[GGA-PBE] NbMoN2 in No. 187: ρ = 8.677 g/cm3, nearest-neighbor distance averaged over all atoms = 2.183 angstrom, lattice constant a = 2.955 angstrom, cell length c = 5.490 angstrom, average distance from the Mo site to its 6 nearest neighbors = 2.176 angstrom
[GGA-PBEsol] Ag2Co in No. 225: ρ = 8.855 g/cm3, nearest-neighbor distance averaged over all atoms = 2.557 angstrom, lattice constant a = 5.906 angstrom, average distance from the Ag site to its 4 nearest neighbors = 2.557 angstrom
[GGA-PBE] Be3Cd3S4Se2 in No. 156: ρ = 4.290 g/cm3, nearest-neighbor distance averaged over all atoms = 2.281 angstrom, lattice constant a = 3.851 angstrom, cell length c = 19.60 angstrom, average distance from the Be site to its 4 nearest neighbors = 2.267 angstrom
[rev-vdW-DF2] ZnNiO4 in No. 38: ρ = 5.523 g/cm3, nearest-neighbor distance averaged over all atoms = 1.928 angstrom, lattice constant a = 3.685 angstrom, unit-cell edge length b = 2.953 angstrom, cell length c = 10.39 angstrom, average distance from the Zn site to its 6 nearest neighbors = 2.059 angstrom
[GGA-PBEsol] TiHfSr2O6 in No. 38: ρ = 6.384 g/cm3, nearest-neighbor distance averaged over all atoms = 2.072 angstrom, lattice constant a = 7.920 angstrom, unit-cell edge length b = 5.696 angstrom, cell length c = 5.739 angstrom, average distance from the Sr site to its 5 nearest neighbors = 2.724 angstrom
[r²SCAN] LaHfNO2 in I212121: ρ = 8.675 g/cm3, nearest-neighbor distance averaged over all atoms = 2.175 angstrom, lattice constant a = 5.856 angstrom, unit-cell edge length b = 5.864 angstrom, cell length c = 8.103 angstrom, shortest Hf nearest-neighbor distance = 2.069 angstrom
[GGA-PBE] NbTaNa2O6 in No. 123: ρ = 5.488 g/cm3, nearest-neighbor distance averaged over all atoms = 2.149 angstrom, lattice constant a = 3.977 angstrom, cell length c = 7.954 angstrom, shortest Nb nearest-neighbor distance = 1.985 angstrom
[GGA-PBEsol] Pt2CoMn in No. 47: ρ = 15.70 g/cm3, nearest-neighbor distance averaged over all atoms = 2.638 angstrom, lattice constant a = 2.701 angstrom, unit-cell edge length b = 3.657 angstrom, cell length c = 5.396 angstrom, average distance from the Pt site to its 12 nearest neighbors = 2.662 angstrom
[GGA-PBEsol] Si2ZrTiO8 in No. 25: ρ = 4.067 g/cm3, nearest-neighbor distance averaged over all atoms = 1.824 angstrom, lattice constant a = 2.921 angstrom, unit-cell edge length b = 3.580 angstrom, cell length c = 12.62 angstrom, average distance from the Si site to its 4 nearest neighbors = 1.789 angstrom
[GGA-PBE] AlIn4N2Sb3 in No. 160: ρ = 5.563 g/cm3, nearest-neighbor distance averaged over all atoms = 2.419 angstrom, lattice constant a = 4.130 angstrom, cell length c = 53.33 angstrom, average distance from the N site to its 4 nearest neighbors = 2.367 angstrom
[PBE+D3(BJ)] MoWS2Se2 in No. 187: ρ = 7.501 g/cm3, nearest-neighbor distance averaged over all atoms = 2.470 angstrom, lattice constant a = 3.214 angstrom, cell length c = 12.42 angstrom, average distance from the W site to its 6 nearest neighbors = 2.525 angstrom
[LDA] Mo3CrN2 in No. 12: ρ = 9.214 g/cm3, nearest-neighbor distance averaged over all atoms = 2.008 angstrom, lattice constant a = 8.932 angstrom, unit-cell edge length b = 4.134 angstrom, cell length c = 8.034 angstrom, conventional unit cell angle β = 116.6 degrees
[GGA-PBE] ZnBe3SSe3 in No. 160: ρ = 4.158 g/cm3, nearest-neighbor distance averaged over all atoms = 2.220 angstrom, lattice constant a = 7.411 angstrom, cell length c = 9.102 angstrom, average distance from the Be site to its 4 nearest neighbors = 2.235 angstrom
[GGA-PBEsol] anatase-type ZrO2 in No. 141: ρ = 4.806 g/cm3, nearest-neighbor distance averaged over all atoms = 2.065 angstrom, lattice constant a = 3.999 angstrom, cell length c = 10.65 angstrom, shortest Zr nearest-neighbor distance = 2.065 angstrom; vs observed: ZrO2 (phase not stated): density 6.1 g/cm³ (structural zirconia ceramic)
[PBE+D3(BJ)] Al2B2N3As in No. 25: ρ = 3.004 g/cm3, nearest-neighbor distance averaged over all atoms = 1.689 angstrom, lattice constant a = 3.018 angstrom, unit-cell edge length b = 6.641 angstrom, cell length c = 5.309 angstrom, average distance from the As site to its 3 nearest neighbors = 1.946 angstrom
[PBE+D3(BJ)] CuCl2 in No. 225: ρ = 3.956 g/cm3, nearest-neighbor distance averaged over all atoms = 2.637 angstrom, lattice constant a = 6.089 angstrom, shortest Cu nearest-neighbor distance = 2.637 angstrom; vs observed: CuCl2 (tolbachite, C2/m): density 3.4 g/cm³
[GGA-PBE] NbTaC2 in No. 166: ρ = 10.99 g/cm3, nearest-neighbor distance averaged over all atoms = 2.236 angstrom, lattice constant a = 3.167 angstrom, cell length c = 15.54 angstrom, average distance from the Ta site to its 6 nearest neighbors = 2.231 angstrom
[PBE+D3(BJ)] ReMoS2Se2 in No. 156: ρ = 7.711 g/cm3, nearest-neighbor distance averaged over all atoms = 2.437 angstrom, lattice constant a = 3.180 angstrom, cell length c = 12.40 angstrom, average distance from the Mo site to its 6 nearest neighbors = 2.459 angstrom
[GGA-PBE] Zn2Al2La in No. 164: ρ = 4.697 g/cm3, nearest-neighbor distance averaged over all atoms = 2.679 angstrom, lattice constant a = 4.333 angstrom, cell length c = 7.039 angstrom, average distance from the Zn site to its 4 nearest neighbors = 2.580 angstrom
[GGA-PBE] GeZr2O6 in No. 5: ρ = 2.994 g/cm3, nearest-neighbor distance averaged over all atoms = 1.849 angstrom, lattice constant a = 9.935 angstrom, unit-cell edge length b = 6.092 angstrom, cell length c = 6.439 angstrom, conventional unit cell angle β = 92.21 degrees
[GGA-PBE] B2 AlCo in No. 221: ρ = 6.118 g/cm3, nearest-neighbor distance averaged over all atoms = 2.474 angstrom; vs observed: density 6.07 g/cm³ (pycnometric)
[GGA-PBE] CuNb in No. 166: ρ = 8.370 g/cm3, nearest-neighbor distance averaged over all atoms = 2.759 angstrom, lattice constant a = 2.759 angstrom, cell length c = 14.12 angstrom, average distance from the Nb site to its 12 nearest neighbors = 2.801 angstrom
[r²SCAN] Zr2GeSi3 in No. 5: ρ = 5.540 g/cm3, nearest-neighbor distance averaged over all atoms = 2.673 angstrom, lattice constant a = 5.144 angstrom, unit-cell edge length b = 8.770 angstrom, cell length c = 5.186 angstrom, conventional unit cell angle β = 119.6 degrees
[GGA-PBE] Ti2ZrO6 in No. 21: ρ = 2.387 g/cm3, nearest-neighbor distance averaged over all atoms = 1.837 angstrom, lattice constant a = 5.819 angstrom, unit-cell edge length b = 10.41 angstrom, cell length c = 6.500 angstrom, average distance from the Ti site to its 4 nearest neighbors = 1.822 angstrom; vs observed: Ti2ZrO6 (srilankite, Pbcn): density 4.77 g/cm³